Computed values

PBE gives the (010) surface of CaSb2 (space group P21/m) (6.4 Å film) a density of states within about 0.2 eV of the Fermi energy of 0.868 states/eV per atom.
LDA (VWN) predicts that a (001) film of manganese monophosphide (MnP) (about 9 Å thick) (remark: doubtful: a missing or small moment may come from starting with too little spin, or none) has a density of states within about 0.2 eV of the Fermi energy of 1.281 states/eV per atom.